{"formula": "O monovacancy near the interface of Al2O3-capped, In-terminated InP(001)", "case": "5.8 Å into the amorphous Al2O3 from interface 1, the upper cation-terminated (001) face of InP against Al2O3, at a site bonded to 3 Al", "xc": "HISS", "remark": "one site in one model; one charge is only metastable; a nearby site is lower; a lower state of another sort isn't counted; not converged with the cell's size; a lower structure may be missing; the same calculation in HSE06 missed its lab check", "(+2/+1) charge transition level above the VBM of InP [eV]": 2.92, "(+2/0) charge transition level above the VBM of InP [eV]": 2.52}